DFT results

Formula  Space group  Case  Method  Density of states within about 0.2 eV of the Fermi level [states/eV per atom]  Energy relative to the unstrained cell [meV/atom]  Shear stress [GPa]
TiMoS₂Te₂  P3m1  +1.5% shear deformation between [112̄0] and [0001]  SCAN+rVV10  0.253  -0.381  0.113